formula; system; theory; remark; s-like net spin within the atom's PAW radius [electrons]; p contribution to the atom's net spin in its projector augmented-wave (PAW) sphere [electrons]; d spin density integrated over the atom's PAW sphere [electrons]
amorphous InGaZnO₄ with a low mass density of 4.75 g cm⁻³; "In atom (neighbours O at 2.08, 2.15, 2.17, 2.35 and 2.46 Å; nearest metal Ga at 2.96 Å; 2.09 Å from the defect) with the most spin in its sphere at an O vacancy (charge +1; the missing O was bonded to 2 In, 1 Ga and 1 Zn; nearest metals Ga at 2.1 Å, In at 2.1 Å, Zn at 2.6 Å, In at 2.6 Å and Zn at 3.5 Å)"; HSE06 on r2SCAN geometries; "a learned potential made the glass; this form is never the stable one in HSE06"; 0.078; 0.036; 0.009